Calculated properties

r2SCAN meta-GGA run on CaLa2MgNi (space group P4/mmm, tetragonal) finished: real permittivity ε′ at 633 nm = -4.1, optical dielectric constant (imaginary part, 633 nm) = 18
r2SCAN meta-GGA run on Ti3Ir2Ga3 (space group P-62m, hexagonal) finished: calculated bandgap = 0.00 eV